First-principles data

[MS0] Hg3S2Se (P6_3mc, No. 186), +2% biaxial strain in the (0001) plane: calculated Eg = 0.00 eV
[RS-DDH] orthorhombic SiS2: calculated Eg = 4.74 eV
[HSE12s] WTi2SiC4 (P3m1, No. 156): calculated Eg = 0.00 eV
[DFT-HSE06] Zr3PdNi3Bi4 (Pm, No. 6): calculated Eg = 0.00 eV
[DFT-HSE06] orthorhombic SrZrO3 (Pnma, No. 62), +3% biaxial strain in the (100) plane: calculated Eg = 4.98 eV
[WC] TiNi4Al5 (P4/mmm, No. 123): calculated Eg = 0.00 eV
[LDA (VWN)] CeNi2P2 (I4/mmm, No. 139), +1.6% biaxial strain in the (100) plane: calculated Eg = 0.00 eV
[DFT-HSE06] PbCdSe2 (P6_3mc, No. 186), -4.5% uniaxial strain along [11-20], other dimensions held: calculated Eg = 1.37 eV
[HISS+SOC] Ag2Sn5 (C2/m, No. 12), on the lattice of Ag2In5: calculated Eg = 0.00 eV
[HSE06+D3] InGa7Se5S3 (P3m1): calculated Eg = 1.96 eV
[DFT-HSE06] Nb6Co7 (R-3m, No. 166), on the lattice of Nb6Pd7: calculated Eg = 0.00 eV
[DFT-HSE06] Pb5CdSe3S3 (P4/mmm): calculated Eg = 0.77 eV
[optB88-vdW] VTaSiC3 (P3m1, No. 156), +1% uniaxial strain along [1-100]: calculated Eg = 0.00 eV
[rVV10] AgNCO (Cm, No. 8): calculated Eg = 2.12 eV
[r2SCAN+rVV10+SOC] GaOBr (Pmmn): calculated Eg = 3.09 eV
[vdW-DF-cx] Co4Rh (I4/m, No. 87): calculated Eg = 0.00 eV